DFT results

* rubidium magnesium hydride Rb₂MgH₄ (I4/mmm): AFQMC cohesive energy per atom 2.129 eV atom⁻¹
* BaCaBiSbO₆ (R3): AFQMC cohesive energy per atom 4.775 eV atom⁻¹
* rubidium sodium hydride RbNa₂H₃ (Immm): AFQMC cohesive energy per atom 1.958 eV atom⁻¹
* selenium (C222₁): AFQMC cohesive energy per atom 2.556 eV atom⁻¹ [lab value: Se (P3121): cohesive energy = 223.4 kJ/mol, or 2.315 eV per atom (enthalpy of formation of monatomic gas at 298 K)]
* CsBr2 (C2/m): AFQMC cohesive energy per atom 2.548 eV atom⁻¹
* sodium iodate (R3m): AFQMC cohesive energy per atom 3.027 eV atom⁻¹
* SnSi (F-43m): AFQMC cohesive energy per atom 3.961 eV atom⁻¹
* GaAl2N3 (Imm2): AFQMC cohesive energy per atom 5.421 eV atom⁻¹
* GaAlBAs₃ (Imm2): AFQMC cohesive energy per atom 3.791 eV atom⁻¹
* ordered K₀.₅Na₀.₅ZnP (P4mm): AFQMC cohesive energy per atom 2.445 eV atom⁻¹
* ordered Al₂Sn₀.₅Si₀.₅Te (I4̄): AFQMC cohesive energy per atom 3.595 eV atom⁻¹
* TeAsCl (P3m1): AFQMC cohesive energy per atom 2.603 eV atom⁻¹
* B3AsPSb (Cm): AFQMC cohesive energy per atom 4.617 eV atom⁻¹
* rhombohedral sodium azide: AFQMC cohesive energy per atom 3.938 eV atom⁻¹
* B₂AsP (Cm): AFQMC cohesive energy per atom 4.918 eV atom⁻¹
* AlSiP (P3m1): AFQMC cohesive energy per atom 4.412 eV atom⁻¹
* cubic BAs (F-43m): AFQMC cohesive energy per atom 4.627 eV atom⁻¹
* sodium lithium fluoride NaLi₂F₃ (Immm): AFQMC cohesive energy per atom 4.280 eV atom⁻¹
* CsAgH₄N₂ (Pm): AFQMC cohesive energy per atom 2.899 eV atom⁻¹
* SbAsP₆ (R3): AFQMC cohesive energy per atom 3.200 eV atom⁻¹
* galena (PbS) (Fm-3m): AFQMC cohesive energy per atom 3.760 eV atom⁻¹ [lab value: cohesive energy = 137 kcal/mol, or 2.97 eV per atom]
* magnesium zinc phosphide MgZn₂P₂ (P3̄m1): AFQMC cohesive energy per atom 2.672 eV atom⁻¹
* ordered Sr₀.₅Ca₀.₅O (P4/mmm): AFQMC cohesive energy per atom 5.313 eV atom⁻¹
* K₂MgGeO₄ (I4̄): AFQMC cohesive energy per atom 4.548 eV atom⁻¹
* NiAs-type MgSe (P63/mmc): AFQMC cohesive energy per atom 3.596 eV atom⁻¹ [lab value: MgSe (phase not stated): cohesive energy = 662 kJ/mol (heats of formation)]
* RbCl₂F (P4/mmm): AFQMC cohesive energy per atom 2.594 eV atom⁻¹
* RbPN₂ (I4/mcm): AFQMC cohesive energy per atom 3.460 eV atom⁻¹
* H₅NF₂ (Imm2): AFQMC cohesive energy per atom 3.438 eV atom⁻¹
* indium gallium aluminum arsenide InGaAlAs₃ (Cm): AFQMC cohesive energy per atom 3.461 eV atom⁻¹
* calcium peroxide (Cmcm): AFQMC cohesive energy per atom 4.524 eV atom⁻¹
* Ba2IBr3 (P-4m2): AFQMC cohesive energy per atom 4.000 eV atom⁻¹
* 3R-MoS2 (R3m): AFQMC cohesive energy per atom 5.292 eV atom⁻¹ [lab value: MoS2 (molybdenite-2H, P63/mmc): cohesive energy = 1488.1 kJ/mol (298 K, enthalpy of atomisation from thermochemical data)]